{"compound": "WSSe", "space_group": "R3m", "system": "2D form, 4 layers", "method": "SCAN", "remark": "doubtful", "E_vac − E_F [eV]": 5.84}